DFT results

Gd on Cd2SeTe (001); DFT-r2SCAN; interface energy -3.03 J/m²
NiSi(212)/Si(001) contact with B dopant atoms on interfacial Si sites, 0.56×10¹⁴ per cm²; DFT-r2SCAN (remark: the Fermi level reaches a band edge; an idealized interface; this method failed its lab check); shift of the electron barrier (doped less clean) 0.06 eV